First-principles data

| formula | system | method | nearest-neighbour Mo–W spacing (minimum) [Å] | Bader partial charge on the Mo solute [e] | segregation-induced normal expansion of the grain boundary, relative to the undecorated boundary [Å] |
|---|---|---|---|---|---|
| bcc W Σ9 (114)[1-10] symmetrical tilt grain boundary containing Mo | substitutional (W replaced), solute loading 4.69 atoms per nm² | DFT-r2SCAN | 2.65 | 0.42 | 0.01 |